r2SCAN+D4 predicts that triclinic C₂F₆Hg₂O₆S₂ (P-1) (pressure: 1.5 GPa) (remark: doubtful) has a reciprocal of the direction-averaged inverse hole effective mass of 4.914 m₀.
hybrid DFT (HSE06) gives rhombohedral tantalum iridium oxide TaIr₃O₈ (R-3) a computed band-gap energy of 0.0 eV.
PET-OMat-S (machine-learned potential) predicts that orthorhombic lanthanum ruthenium silicide LaRuSi₂ (Cmcm) (remark: without LO-TO splitting) has a highest optical phonon frequency at Γ of 348 cm^-1.
MACE-MPA-0 (machine-learned potential) predicts that Ti3NiGe2Si2 (Pmm2) has a lowest ω_opt(Γ) (< 0 if imaginary) of 34.26 cm^-1.
DFT (LDA) predicts that orthorhombic indium lithium oxide InLiO (Pmmm) (pressure: 2.5 GPa) has an average volume per atom of 12 Å³/atom.
HSE12s+SOC gives YNiPb (P63/mmc) a D(E) averaged from about 0.2 eV below to about 0.2 eV above E_F of 0.521 states/eV per atom.
DFT (r2SCAN) predicts that tetragonal uranium silver silicide UAg₂Si₂ (I4/mmm) has a D(E) averaged from about 0.4 eV below to about 0.4 eV above E_F of 0.568 states/eV per atom and a largest local spin magnetic moment μ_spin of 2.517 μ_B.
DFT-PBEsol gives NpBi2 (Cmce) a D(E) averaged from about 0.4 eV below to about 0.4 eV above E_F of 2.481 states/eV per atom, a spin polarisation near the Fermi level of 82.99 % and a largest local spin magnetic moment μ_spin of 3.682 μ_B.
DFT (r2SCAN) predicts that trigonal titanium tungsten aluminum carbide TiWAlC (P-3m1) has a D(E) averaged from about 0.2 eV below to about 0.2 eV above E_F of 0.311 states/eV per atom.
PET-OMAD-S+D3(BJ) (machine-learned potential) gives TiZr2S5Se (Cm) (-1.5% biaxial strain in the (001) plane) a ΔE vs. the undeformed cell of 2.714 meV atom⁻¹ and a mean biaxial stress (tension positive) of -1.538 GPa.
PBEsol+DMFT gives cubic CsLiLaRuO₆ (F-43m) a maximum long-time d-shell magnetic moment in the paramagnetic phase of 0.508 μ_B, a maximum equal-time d-shell moment of 1.762 μ_B and a quasiparticle mass renormalisation of 1.258.
PBEsol+SOC predicts that tetragonal uranium cobalt phosphide UCoP₂ (P4/nmm) has a D(E) averaged from about 0.2 eV below to about 0.2 eV above E_F of 1.663 states/eV per atom, a largest local spin magnetic moment μ_spin of 0.957 μ_B and a largest absolute orbital contribution to an atom's magnetic moment of 1.136 μ_B.
DFT (r2SCAN) gives monoclinic intermetallic Co₄PtNi₃ (C2/m) ((100)-plane biaxial strain: -0.75%) a D(E) averaged from about 0.2 eV below to about 0.2 eV above E_F of 1.040 states/eV per atom, a spin polarisation near the Fermi level of -70.91 % and a largest local spin magnetic moment μ_spin of 1.954 μ_B.
v2-sregTM predicts that rhombohedral intermetallic TaW₂Mo₃Co₇ (R3m) has a D(E) averaged from about 0.4 eV below to about 0.4 eV above E_F of 1.186 states/eV per atom, a spin polarisation near the Fermi level of -10.93 % and a largest local spin magnetic moment μ_spin of 1.347 μ_B.
vdW-DF3-opt1 gives monoclinic niobium molybdenum selenide Nb₂MoSe₈ (C2/m) a D(E) averaged from about 0.4 eV below to about 0.4 eV above E_F of 0.575 states/eV per atom.
PET-MAD-S 1.6 (machine-learned potential) gives monoclinic IrSbTe (P2₁/c) (remark: without LO-TO splitting) a highest optical phonon frequency at Γ of 212 cm^-1.